Calculations on Mg2Cd4SeTe5 (Cm) with PBEsol yield a ΔE_f of -0.55 eV/atom.
Calculations on D022 TiAl3 (I4/mmm, No. 139) with PBE yield a ΔE_f of -0.40 eV/atom. As measured, it has a formation enthalpy of -34 kcal/mol.